Calculated properties

Within DFT (r2SCAN), Nb2W6Mo3 (space group #12) is found to have a shortest interatomic distance d_min of 2.723 Å. Within DFT-PBEsol, a slab model of the (10-10) surface of Li3LaAs2 (≈11 Å thick, Li → Na substitution at the outermost Li sites) is found to have a valence band maximum below the vacuum level of 3.0 eV.